Calculated properties

Er on Ge's site in rutile GeO2 in P42/mnm was studied in r2SCAN, where its d_min(Er–O), q = 0 equals 2.02 Å, its off-center displacement of Er (charge state 0) equals 0.32 Å, its d_min(Er–O), q = -1 equals 2.09 Å and its off-center displacement of Er (charge state -1) equals 0.02 Å.
Within HSE06, Er on Li's site in ferroelectric LiTaO3 in R3c (remark: this charge state isn't settled) is found to have a d_min(Er–O), q = +2 of 2.16 Å and an off-center displacement of Er (charge state +2) of 0.28 Å.